{"compound": "4H-SiC", "space_group": "P63mc", "system": "Mg on Si's site next to vanadium (V, which isn't a vacancy) on Si's site, 4H polytype, charge 0, spin 1/2, on the hexagonal site of Si and the quasi-cubic site of Si, about C1 symmetry, nucleus: Si with 4 C at 1.85 to 1.89 Å, 1.85 Å from the atom with the most spin, the lower in isotropic coupling's size of 2 such", "method": "DD-PBE0 on HSE06 geometries", "remark": "the isotropic part lacks core polarization", "isotropic ²⁹Si hyperfine coupling a [MHz]": 21.0, "axial ²⁹Si hyperfine coupling b (A∥ = a + 2b) [MHz]": 0.30}